DFT results

r²SCAN gives Ti substituting for Nb (next to 12 Nb, 1 Pd and 1 W) in Nb6WPd (space group I4/mmm) (1 in 24) a density of states within about 0.4 eV of the Fermi energy of 0.812 states/eV per atom.